## alpha-quartz silicon(IV) oxide, Cr_Si, charge 0, spin 1, about C2 symmetry, nucleus: Si with 4 O at 1.61 to 1.62 Å, 3.13 Å from the atom with the most spin, mean of 2 alike, the higher in isotropic coupling's size of 2 such
PBEsol on HSE06 geometries results
remark: the isotropic part lacks core polarization
A_iso(²⁹Si): -7.51 MHz
²⁹Si dipolar hyperfine coupling T (A∥ = a_iso + 2T): -0.85 MHz

## molybdenum monophosphide (MoP) [P-6m2], free-standing (0001) nanofilm (thickness 0.8 nm), 5 atomic layers, both faces Mo-terminated, 300 K, current along [1-100]
RPBE on rescaled r2SCAN geometries results
remark: not checked against measurements; functionals differ widely on its moments
ballistic conductance normalised to width: 10.2 G₀/nm
G_ballistic/A: 0.990 ×10¹⁵ S/m²
ballistic conductance per unit area normalised by its bulk value: 1.66
relative conductivity σ/σ_bulk (constant-τ approximation, same τ for both): 0.854

## amorphous InGaZnO_x (In/Ga/Zn molar ratio 1/1/2), O atom (bonded to 2 Ga and 1 Zn; 3.07 Å from the defect) at interstitial H (charge -1; as H on metal; nearest metals Zn at 1.7 Å, In at 2.1 Å, Zn at 2.3 Å, Ga at 2.6 Å and In at 3.2 Å)
LAK on r2SCAN geometries results
remark: such values missed their lab check; a learned potential made the glass; usually not the lowest form at this charge
¹⁷O C_Q: 5.62 MHz

## the gas-phase dissociative ionization e⁻ + SeO2(OH) → SeO2⁺ + OH + 2 e⁻
B2GP-PLYP-D3(BJ)//ωB97X-D3(BJ) results
remark: not checked against measurements
thermochemical onset at 0 K: 12.66 eV